| formula | space group | system | method | calculated band gap [eV] |
|---|---|---|---|---|
| In5S7(110) slab | #12 | 3.6 Å thin film | MS-B86bl | 0.00 |